First-principles data

Q: What does HSE06 on r2SCAN geometries give for a Zn atom (bonded to 4 O; 3.43 Å from the defect) at an O vacancy (charge 0; the missing O was bonded to 1 In and 3 Zn; nearest metals In at 1.2 Å, Zn at 2.0 Å, Zn at 2.4 Å, Zn at 2.8 Å and Zn at 3.3 Å) in non-crystalline In–Ga–Zn oxide with [In]:[Ga]:[Zn] = 3:1:1 (remark: such values missed their lab check; a learned potential made the glass)?
A: The ⁶⁷Zn C_Q is 41.4 MHz.